formula & symmetry & theory & remark & maximum zone-center phonon frequency (no LO-TO splitting) [cm-1] \\
\hline
LiNbRhIn & F$\bar{4}$3m, no. 216 & MACE-MPA-0 (machine-learned potential) & without LO-TO splitting & 376 \\